The band of the Si-O stretch of O bonded to Hf and Si (mixed with the Hf-O stretch of O bonded to Hf and Si; one mode per cell) at the reacting site before the step Hf-O-H* + AlMe3 → Hf-O-AlMe2* + CH4 (earlier: HfCl4 binds at O-H and loses Cl as HCl, then H2O replaces the grafted group's Cl with OH, releasing HCl (three times)) on α-cristobalite SiO2(101) with 4.9 single silanols per nm² (1.6 nm² cell) was studied in rev-vdW-DF2 (remark: not checked against measurements), where its infrared intensity (per cell, field normal to the surface) equals 410 km/mol.